| compound | system | functional | remark | result |
|---|---|---|---|---|
| amorphous indium-zinc oxide (1:5 In:Zn) | 12 In atoms, defect-free, quenched sample 4 | r2SCAN with semicore states | such values missed their lab check, which had only other elements; a learned potential made the glass | site-averaged absolute value of C_Q for ¹¹⁵In (all In sites) 187 MHz; average magnitude of C_Q(¹¹⁵In) for the 10 In atoms bonded to 5 O 202 MHz |
| In-Ga-Zn oxide (amorphous, 1:1:2 metal atomic ratio) | defect-free | r2SCAN | such values missed their lab check, which had only other elements; a learned potential made the glass | per-sample mean magnitude of the ¹¹⁵In nuclear quadrupole coupling constant C_Q, averaged across 8 quenched samples 208 MHz; site-averaged absolute QCC (C_Q) of In-115, minimum among 8 quenched structures 199 MHz; ¹¹⁵In NMR quadrupolar coupling C_Q (mean absolute value, maximum over 8 melt-quench models) 224 MHz; 1σ spread of the average magnitude of the ¹¹⁵In nuclear quadrupole coupling constant (C_Q) over 8 quenched structures 9 MHz |